Formula, Symmetry, Functional, Result
ThI₂Br₂, "C2/m, No. 12", r2SCAN+rVV10, nearest-neighbour Th–Br distance 2.71 angstrom; nearest-neighbour Th–I distance 3.18 angstrom
Ba₄SiSb₄, "P4₂/nmc, No. 137", r2SCAN+rVV10, Ba 5p orbital occupancy per atom 6.0; DOS-weighted average of E − E_VBM over occupied Ba 5p states -13.58 eV; Si 3p orbital occupancy per atom 2.8; Sb 5s orbital occupancy per atom 1.7; DOS-weighted average of E − E_VBM over occupied Sb 5s states -8.41 eV; Sb 5p orbital occupancy per atom 4.5
calcium platinum hydride (CaPtH₃), "C2/c, No. 15", r2SCAN shifted to the HSE06 gap, calculated offset of the absorption onset above the band gap 0.08 eV; threshold energy for direct absorption of 10 per micrometer 2.48 eV; absorption coefficient at 589 nm from direct transitions 0.00 per μm; theoretical maximum power conversion efficiency of a 0.5 μm thick solar cell from direct absorption 17.8 %
Na3In2CrO6, C2/m, r2SCAN+U, electron band mass 0.38 m_0
Y-Co-Ru compound Y₄CoRu, "C2/c, No. 15", r2SCAN, spontaneous magnetization 0.009 T; spin polarization ratio at the Fermi level 3 %
rock-salt AmSb, -, r2SCAN+rVV10, D(E_F) 1.18 per eV per atom
CrSbSe₂, "R-3m, No. 166", r2SCAN, volume 23.9 A^3/atom
Li₂SiOS₂, "Cmc2₁, No. 36", r2SCAN, calculated lowest direct bandgap 4.14 eV
Sc-W-Fe compound Sc₂WFe₃, "P6₃/mmc, No. 194", r2SCAN, volume scaling exponent of the magnetic moment 1.57; bulk modulus of elasticity 124 GPa
Sc-Zr-Ti compound ScZrTi, "P-6m2, No. 187", r2SCAN, absorptive part of the interband relative permittivity at 3 eV 15; absorptive part of the interband relative permittivity at 5 eV 7.6
Sr-Ni-Ir-Cu compound SrNiIrCu, "R3m, No. 160", r2SCAN, plasma frequency 3.15 eV; √⟨v_F²⟩ 4.06 ×10⁵ m/s; λ × ρ_0 22.4 ×10⁻¹⁶ Ω m²; smallest intraband plasma frequency 1.76 eV; max. plasma freq. 3.65 eV; ρλ along the most favorable axis 16.3 ×10⁻¹⁶ Ω m²
Ba-Pt compound Ba₄Pt₃, "I-43d, No. 220", r2SCAN, nearest-neighbour Ba–Pt distance 3.15 angstrom
Ba2NiRhSn4, Amm2, r2SCAN, second-order elastic constant C44 15.4 GPa; second-order elastic constant C55 23.4 GPa; second-order elastic constant C66 49.3 GPa
La-Mg-In compound La₃Mg₇In₄, "C2/m, No. 12", r2SCAN, average net Bader charge per La atom 1.26 e; average net Bader charge per Mg atom 1.02 e; average net Bader charge per In atom -2.73 e
C₁₈H₁₉N, "C2, No. 5", r2SCAN+rVV10, effective mass of holes at 9° to the a-axis 14 m_0; m* of holes at 9° from the normal to (001) 22 m_0; hole effective mass along the b axis 22 m_0
Y2SnS4, Fd-3m, r2SCAN+rVV10, Bader volume averaged over Y sites 14.6 Å³; Bader volume averaged over Sn sites 28.2 Å³; Bader volume averaged over S sites 33.1 Å³
Co5NiIr6, Immm, r2SCAN, magnetic moment 0.00 μ_B/atom
Cu2MnGe, P4/mmm, r2SCAN, 3d-projected local density of states at the Fermi level per eV per copper atom 0.090; 3d-projected local density of states at the Fermi level per eV per manganese atom 0.43; 4s-projected local density of states at the Fermi level per eV per germanium atom 0.030; 4p-projected local density of states at the Fermi level per eV per germanium atom 0.26
Y₈PtAs₃Te₄, "R-3m, No. 166", r2SCAN+rVV10, shear modulus μ 42.6 GPa; Young modulus 106 GPa; Poisson's ratio 0.25; theoretical density 6.34 g cm⁻³; bulk modulus of elasticity 70.7 GPa; elastic anisotropy index Aᵁ 0.85
potassium scandium uranium selenide (K₃Sc₂USe₆), "C2/m, No. 12", r2SCAN+rVV10, E_form -1.79 eV atom⁻¹
Th-Ga-Al compound ThGaAl, "P-6m2, No. 187", r2SCAN, unscreened plasma energy of the conduction electrons 2.10 eV; lowest bare plasma energy over all polarisations 1.97 eV; lowest volume plasmon energy E_p 14.26 eV; −ε_1/ε_2 at 633 nm 0.16; total solar absorptance of an opaque surface 42 %; luminous transmittance of a 10 nm thick film 22 %
HfTiSe4, C2/m, r2SCAN+rVV10, energy above the ground-state hull 16 meV/atom; atomisation energy per atom 5.14 eV atom⁻¹; theoretical density 6.33 g cm⁻³; energy of formation including the spin-orbit interaction -1.408 eV atom⁻¹
rhodium copper antimonide (RhCuSb₆), "C2/m, No. 12", r2SCAN+rVV10, volume 25.4 A^3/atom
magnesium selenide (MgSe), "I4/m, No. 87", r2SCAN+rVV10, nearest-neighbour Mg–Se distance 2.53 angstrom